Calculated properties

Formula, Space group, Case, Method, Remark, Result
GaAl3P4, P-43m, "Mo interstitial (Mo_i), an ordered alloy, in the growth that favours it most, with chemical potentials relative to the elements of -0.47 eV for Mo", r²SCAN with HSE06 band edges, a lower state may be missing; not checked against measurements, defect formation energy at the valence band maximum (q = +2) 1.72 eV; defect formation energy at the valence band maximum (q = +1) 2.31 eV; defect formation energy at the valence band maximum (q = 0) 3.46 eV; defect formation enthalpy with the Fermi energy at midgap 3.46 eV
aqueous complexation reaction [Au(C3H4N2)(H2O)3]3+ + C3H4N2 = [Au(C3H4N2)2(H2O)2]3+ + H2O, -, "ligand, in any protonation state: imidazole", LC-ωPBE-D3(BJ)/SMD//B3LYP-D4 with no outer waters, the same calculation in ωB97M-V/SMD missed its lab check; the method's mean absolute error on like measurements is 10.4 log units, log10 of the complex formation constant at 25 °C 21.7
dissociation of adsorbed CH3CH(CH3)OH into CH3CH(CH2)OH* and H* on Ru(0001) carrying 0.6 p-cymene per nm², -, "1.59 nm² cell, cymene: p-cymene", harmonic transition-state theory on RPBE//rev-vdW-DF2, "any barrier to entering the layer is left out; may be too fast, as any rise to the separated fragments isn't counted", "log10 γ (reaction probability per gas-phase collision with the surface, no blocking by the layer, 300 °C) -13.4"
"bare Ge(100), with buckled dimers (p(2×2))", -, "C atom (bonded to 2 H and C, and to Ge of the surface; one of 2 alike) of intact adsorbed C2H4, coverage 0.78 per nm²", r²SCAN ΔSCF on r²SCAN+rVV10 geometries, not checked against measurements, C 1s CLS vs. the C site with 2 H and one C as bonded neighbors in gas-phase C2H4 -2.29 eV; C 1s BE shift due to initial-state effects (ref. C bound to 2 H and C in C2H4 vapour) 0.65 eV; final-state contribution to the C 1s core-level shift relative to C bonded to 2 H and C in gas-phase C2H4 -2.94 eV
boron monoarsenide, F-43m, "carbon on the arsenic sublattice at the As-core 30° Shockley partial dislocation, Burgers vector 1/6⟨112⟩, line along ⟨110⟩, glide plane (111), core structure: glide set, with its core atoms paired along the line, one defect per 13.5 Å of line", HSE06 on r²SCAN geometries, not checked against measurements, "most stable charge state at the dislocation core with the Fermi level at mid-gap -1 e; lowest-formation-energy charge state in the bulk crystal, E_F at midgap -1 e"
gas-phase dissociation Sc(NEtMe)2(OH) → Sc(NEtMe)(OH) + NEtMe, -, -, ωB97M-V//ωB97X-D3(BJ), not checked against measurements, bond dissociation energy at 0 K 3.71 eV
first transition state encountered when aqueous F⁻ breaks the Mo-O bond of MoO2(OH)-OMoO2OH (a cluster representing MoO3), -, "2 further explicit waters, etchant at 1 mol/L, a path on which the metal first binds the new group; at this point: Mo-F forms and H transfer", B3LYP-D4/C-PCM, -, length of the Mo–O bond to the leaving group 1.847 Å; magnitude of the imaginary frequency ν‡ 91 1/cm; Mo···F distance for the bond being formed 2.975 Å; entering group–reaction centre–leaving group angle 79 deg
ligand-exchange pathway from Ni(CH3)Cl + Al(CH3)3 to Ni(CH3)2 + Al(CH3)2Cl in the gas phase, -, -, PBE0-D3(BJ)//ωB97X-D3(BJ), not checked against measurements; a ground state's spin is unsure, ΔH of reaction at 298 K -2.1 kJ/mol
the reactant complex of the gas-phase protolysis ReCl5 + CH3CH(CH3)OH → Re(CH3CH(CH3)O)Cl4 + HCl, -, triplet, PW6B95-D3(BJ)//ωB97X-D3(BJ) (ωB97X-V for some structures), not checked against measurements; strong spin-orbit coupling is left out, relative enthalpy ΔH at 298 K (isolated reactants taken as zero) -75.0 kJ/mol
gas-phase reaction Zr(OH)2Cl2 + H2O → Zr(OH)3Cl + HCl, -, -, r²SCAN-D4//ωB97X-D3(BJ), the same calculation in ωB97M-V missed its lab check on transition metals' reaction enthalpies, ΔH of reaction at 298 K 32.5 kJ/mol
"single Ni adatom on Si(100)-(2×1), with one OH and one H on each dimer, and every OH on the same side of the row", -, -, r²SCAN+rVV10 in VASP, "this method missed its lab check on barriers; the search for paths was incomplete; it lies within the top layers, so is no ordinary adatom; the saddle lies beneath the surface", lowest-barrier direction's hop activation energy 0.777 eV
zinc-blende carborundum, -, "Be atom occupying a Si lattice site (Be_Si), 3C polytype, charge -1, spin 1/2, about C3v symmetry, nucleus: Si with 4 C at 1.86 to 1.90 Å, 1.86 Å from the atom with the most spin, mean of 3 alike", r²SCAN on HSE06 geometries, -, atomic spin population (Voronoi partitioning) 0.003 electrons
"In-Ga-Zn oxide (amorphous, 3:1:1 metal atomic ratio)", -, "O atom (bonded to 3 In and 1 Ga; 3.48 Å from the defect) at an O vacancy (charge 0; the missing O was bonded to 4 In; nearest metals In at 1.8 Å, In at 2.1 Å, In at 2.4 Å, In at 2.6 Å and In at 3.8 Å)", r²SCAN, not checked against measurements; a learned potential made the glass; with the core hole its sign may differ, initial-state O 1s core-level binding energy shift relative to the O average in the defect-free film 0.59 eV; initial-state oxygen 1s core-electron binding energy minus that of the same atom without the defect 0.04 eV
NiAl, Pm-3m, "randomly placed W atoms on Al sites, 6.1 per 100 lattice sites, or 12% of the Al sites", LDA on PBEsol geometries, -, density of states at the Fermi level 0.47 states/(eV atom)
SiO2 on Si0.75Ge0.25(110) strained to Si, -, "Si dangling bond (backed by two O and one Si) with added F (charge 0; 1.7 Å into the amorphous SiO2 from the interface; nearest its centre are F at 0.8 Å, Si at 0.8 Å and O at 2.0 Å) in a stack", PBEsol on HSE06 geometries, atoms' shifts narrowly missed their lab check; one small model of the interface, "initial-state ΔBE(Si 2p) due to the defect (single atom, higher ΔBE of 2 site types 3.5 Å from defect center) 0.07 eV; initial-state O 1s binding energy shift due to the defect, for a single atom 3.5 Å from the defect centre 0.00 eV; initial-state Si 2p binding energy shift due to the defect, for a single atom 3.6 Å from the defect centre 0.02 eV; initial-state O 1s binding energy shift due to the defect, for a single atom 3.6 Å from the defect centre -0.11 eV; initial-state Si 2p binding energy shift due to the defect, for a single atom 3.7 Å from the defect centre -0.07 eV; initial-state O 1s binding energy shift due to the defect, for a single atom 3.9 Å from the defect centre -0.08 eV"
[V(C2H4O2)(OH)(H2O)4]2+ in water, -, "octahedral, triplet, ligand bound by 1 carboxyl O, protonated at carboxyl O; ligand, in any protonation state: acetate", B3LYP-D4/C-PCM with 12 explicit outer waters, -, mean length of the V–O bonds to the ligand's carboxyl donors 2.073 Å; average V–OH bond length 1.896 Å; ⟨r(V–OH2)⟩ 2.051 Å; n_HB donated to outer-shell waters 9; number of solute–outer water hydrogen bonds with the solute as acceptor 1
m-HfO₂, -, "technetium-for-hafnium substitution, charge -1, spin 1, about C1 symmetry, nucleus: O with 1 Tc at 2.00 Å and 2 Hf at 2.04 to 2.07 Å, 2.0 Å from the atom with the most spin", r²SCAN on HSE06 geometries, in a test radical the isotropic part was over 25% off the all-electron value, isotropic hyperfine parameter a for ¹⁷O -4.67 MHz; ¹⁷O anisotropic hfi parameter (A∥ − a)/2 -3.23 MHz
2H-moly disulfide, P63/mmc, "pair made of a S vacancy defect and a N atom occupying a S lattice site (Vac_S–N_S), 2H polytype, at the measured lattice, charge -1, C3v symmetry, local vibrational mode: the highest of 2, 2-fold degenerate", r²SCAN, -, change in harmonic vibrational frequency on ¹⁵N labelling of the ¹⁴N atom of the defect -20.7 1/cm
bare Al(111), -, "ordered monolayer of the carboxylic acid C13H23F3O2 (R-COOH → RCOO* + ½ H2, R = 12,12,12-trifluorododecyl), 3.63 molecules per nm², 1 per cell", optB88-vdW on rev-vdW-DF2 geometries, not checked against measurements; noisy by about 0.05 eV, substrate workfunction (WF) before SAM deposition 4.23 eV
rhombohedral BaTiO3, R3m, "N on O's site, with the pure elements as reservoirs", r²SCAN with HSE06 band edges, not checked against measurements, defect formation enthalpy with the Fermi energy at midgap 4.98 eV; stable charge state q at midgap E_F -1 e
"RhCl(PF3)2 + (CH3)3CNH2 → Rh((CH3)3CNH)(PF3)2 + HCl (protonolysis, gas phase)", -, -, r²SCAN-D4//ωB97X-D3(BJ), the same calculation in ωB97M-V missed its lab check on transition metals' reaction enthalpies, ΔH of reaction at 298 K 56.1 kJ/mol
pristine Ta(110), -, "ordered monolayer of the alcohol C12H26O (R-OH → RO* + ½ H2, R = dodecyl), 3.72 molecules per nm², 2 per cell", rev-vdW-DF2, -, no. of gauche bonds in tails 0 per cell; average number of bonds formed with the substrate 3 per molecule; average distance from the adsorbate's O to the surface Ta atoms it is bonded to 2.23 Å
CCO adsorbed on Rh(100), -, -, optB88-vdW//rev-vdW-DF2, the same calculation in rev-vdW-DF2 missed its lab check, "ΔE_f (vs. CH4(g), H2O(g), H2(g)) 2.35 eV"
tungsten monocarbide, P-6m2, "Cd atom occupying a C lattice site (Cd_C), rich limits set by the pure elements or spontaneous vacancies, ignoring other compounds", optB86b-vdW on r²SCAN geometries, not checked against measurements, heat of solution of bulk cadmium at the W-rich limit 10.45 eV; heat of solution of bulk cadmium at the C-rich limit 10.94 eV
amorphous oxide of In and Zn in the atomic ratio 1:2, -, "Zn atom (bonded to 5 O; 2.95 Å from the defect) at interstitial H (charge -1; as H on metal; nearest metals Zn at 1.7 Å, Zn at 1.7 Å, Zn at 2.6 Å, Zn at 2.7 Å and Zn at 2.9 Å)", r²SCAN, "not checked against measurements; a learned potential made the glass; usually not the lowest form at this charge; includes a lasting rearrangement of the glass; without the cell's charged background, about 0.2 eV higher per unit of positive charge; with the core hole its sign may differ", initial-state Zn 1s core-level binding energy shift relative to the Zn average in the defect-free film -0.31 eV; initial-state zinc 1s core-electron binding energy minus that of the same atom without the defect -0.13 eV
ligand-exchange pathway from IrCl(CO)3 + SiH2I2 to IrI(CO)3 + SiH2ClI in the gas phase, -, -, ωB97X-D3(BJ), -, "first reactant's reacting Ir–Cl bond length 2.33 Å; Mayer bond index for the Ir-Cl bond that reacts in the first reactant 0.75; Hirshfeld atomic charge on iridium in reactant 1 0.00 e; Si–I bond length (reacting bond, second reactant) 2.41 Å; Si–I Mayer bond order in the second reactant (reacting bond) 1.18; Hirshfeld (stockholder) charge of silicon in the second reactant 0.24 e"
wurtzite gallium mononitride, P63mc, "Au interstitial (Au_i), charge 0, spin 1/2, about C1 symmetry, nucleus: N with 4 Ga at 1.93 to 1.98 Å, 3.08 Å from the atom with the most spin", DD-PBE0 on HSE06 geometries, "the sign means little, as η is near 1", ¹⁴N nuclear quadrupole coupling constant -0.45 MHz
N_O near the a-Al2O3/a-InGaZn4O7 interface, -, "0.3 Å into the amorphous Al2O3 from interface 1, at a site bonded to 1 Al + 1 Ga + 2 Zn", HSE06, one site in one model; a metastable level; includes a wider rearrangement of the stack; not converged with the cell's size; this method missed its lab check, "(+4/+3) charge transition level above the a-InGaZn4O7 VBM 1.53 eV; E_c − E(+4/+3), amorphous InGaZn4O7 0.95 eV; (+4/+3) charge transition level above the a-Al2O3 VBM 1.40 eV; E_c − E(+4/+3), amorphous Al2O3 4.04 eV; (+1/0) charge transition level above the a-InGaZn4O7 VBM 1.28 eV; E_c − E(+1/0), amorphous InGaZn4O7 1.20 eV"
hafnium zirconate, Pc, "pair made of a W atom occupying a Hf lattice site and a La atom occupying a Hf lattice site (W_Hf–La_Hf), polar orthorhombic phase, Hf and Zr in alternate (001) planes, charge -1, spin 1, about C1 symmetry, nucleus: La with 8 O at 2.23 to 2.92 Å, part of the defect, 3.68 Å from the atom with the most spin", DD-PBE0 on HSE06 geometries, -, atomic spin population (Voronoi partitioning) 0.004 electrons
parallel MgBr2-on-HfSe2 heterobilayer sliding from the AbC AbC to the AbC BcA configuration, -, "sites lettered from the bottom, anions in capitals, strained to a common lattice", optB86b-vdW, not checked against measurements, lattice parameter 3.763 Å; change in the potential step ΔV = V(vacuum above) − V(vacuum below) -51.1 mV; half the magnitude of the change in 2D out-of-plane polarization on switching 0.226 pC/m
bare MgO(100), -, "W atom (in F5W; bonded to 5 F, and to 2 O of the surface) of the adsorbed product of the step WF6 → WF5* + F*, coverage 0.71 per nm²", r²SCAN+rVV10, the product may have lower forms, W-F bond length (min) 1.87 Å; longest W–F bond length 2.02 Å; shortest adsorbate–surface W–O distance 1.73 Å; largest W(adsorbate)–O(surface) bond distance 2.24 Å; vertical distance above the highest heavy atom of the adsorbate-free surface 2.5 Å
the gas-phase protolysis Pt(CH2CHCH2)2 + CH3CH2OH → Pt(CH2CHCH2)(CH3CH2O) + CH3CHCH2, -, -, transition-state theory with Eckart tunneling on PBE0-D3(BJ)//ωB97X-D3(BJ), the same calculation in ωB97M-V missed its lab check on rates, "log10 k at 100 °C (high-pressure limit, k in cm³ molecule⁻¹ s⁻¹) -22.2; log10 k at 200 °C (high-pressure limit, k in cm³ molecule⁻¹ s⁻¹) -20.6; log10 k at 300 °C (high-pressure limit, k in cm³ molecule⁻¹ s⁻¹) -19.6; log10 k at 400 °C (high-pressure limit, k in cm³ molecule⁻¹ s⁻¹) -18.8"